Simulation summary

At the rev-vdW-DF2 level, Sn5Ge3O8 in #8 (at 0.5 GPa) (remark: doubtful: the cell's symmetry or starting geometry may have kept it from a lower structure) shows a largest O–ligand distance in the first coordination shell of 2.431 Å and a (V − V0)/V0 of -2.046 %.
According to GGA-PBE, SrCuO2 in #63 (-1.5% biaxial strain in the (001) plane) has a largest O–ligand distance in the first coordination shell of 2.016 Å.
At the r²SCAN level, NaLaZr2O6 in #51 shows a largest O–ligand distance in the first coordination shell of 2.347 Å.
According to GGA-PBEsol, TiRu3O8 in #10 (-2% biaxial strain in the (001) plane) has a largest O–ligand distance in the first coordination shell of 1.981 Å and a (001) out-of-plane strain of 2.998 %.
At the GGA-PBE level, BiSbO2Te2 in #65 (at 1.5 GPa) shows a largest O–ligand distance in the first coordination shell of 2.290 Å and a (V − V0)/V0 of -2.261 %.
At the GGA-PBE level, MgZnO2 in #8 (+3% uniaxial strain along [010]) shows a largest O–ligand distance in the first coordination shell of 2.025 Å and a mean transverse strain ε_trans of -1.082 %.
According to r²SCAN, SnGe2O6 in #5 (+1.2% biaxial strain in the (001) plane) has a largest O–ligand distance in the first coordination shell of 1.948 Å.
According to GGA-PBEsol, VNbO4 in #65 (-1% biaxial strain in the (010) plane) has a largest O–ligand distance in the first coordination shell of 2.005 Å and a (010) out-of-plane strain of 0.463 %.
At the GGA-PBEsol level, HfVO4 in Cmmm (+0.8% uniaxial strain along [100]) shows a largest O–ligand distance in the first coordination shell of 2.085 Å and a mean transverse strain ε_trans of -0.166 %.
According to GGA-PBE, Ba3Ti2SnO9 in #65 (-1% biaxial strain in the (001) plane) has a largest O–ligand distance in the first coordination shell of 2.087 Å and a (001) out-of-plane strain of 0.740 %.
At the GGA-PBE level, ZrTi3O8 in #10 (+3% biaxial strain in the (100) plane) shows a largest O–ligand distance in the first coordination shell of 2.153 Å and a (100) out-of-plane strain of -3.544 %.
According to GGA-PBE, TiSiO4 in Cmmm (+0.8% biaxial strain in the (010) plane) has a largest O–ligand distance in the first coordination shell of 2.019 Å and a (010) out-of-plane strain of -0.141 %.